1. C12H22O6Zn [P-1]: r²SCAN+rVV10 formation energy -0.4 eV/atom
2. Cs2 Se7 Sn3 [C2/c]: r²SCAN+rVV10 formation energy -0.7 eV/atom
3. Co1 Cr2 Ir1 [Pmm2]: DFT-r2SCAN formation energy 0.0 eV/atom
4. Rb2LaDyS4 [P2/m]: r²SCAN+rVV10 formation energy -2.2 eV/atom
5. Ag5 Al5 Ba1 Sr1 [Amm2]: DFT-r2SCAN formation energy -0.3 eV/atom
6. Ga9 Pd4 Sc11 [Cmmm]: DFT-r2SCAN formation energy -0.8 eV/atom
7. C14H15ClHg2I2N2OS [P-1]: r²SCAN+rVV10 formation energy -0.1 eV/atom
8. La2ScRh4Sb3 [P-4m2]: DFT-r2SCAN formation energy -1.0 eV/atom
9. Bi1 Fe2 O8 Os1 [Cmmm]: r²SCAN+U formation energy -1.4 eV/atom
10. As8 Pd3 Rh1 [R-3]: DFT-r2SCAN formation energy -0.4 eV/atom
11. Ga1 Rh3 Sr2 [R-3m]: DFT-r2SCAN formation energy -0.5 eV/atom
12. F5 Rb1 U1 [P2_1/c]: r²SCAN+U formation energy -3.8 eV/atom